Simulation summary

Compound; Symmetry; Theory; Elastic tensor component C33 [GPa]; Elastic tensor component C44 [GPa]; Poisson's ratio νH in the Hill approximation; Polycrystalline longitudinal elastic wave velocity vl [km s⁻¹]; vt (polycrystal) [km s⁻¹]; θD from the mean sound velocity [K]
trigonal Sc2Ir3Zn; P-3m1; PBEsol; 324.8; 68.11; 0.322; 4.733; 2.424; 326.4